First-principles data

one-shot HSE06 on r²SCAN+rVV10 orbitals and geometries predicts that a free-standing (111) slab of monoclinic (P21/c) HfO₂ with 6 cation layers (no surface passivation, Al incorporated mid-film on Hf sites, 2 per 49 Å² cell along with 1 oxygen vacancy) (remark: not checked against measurements) has a solution energy (taking up corundum and giving off monoclinic HfO2) of 1.511 eV per Al.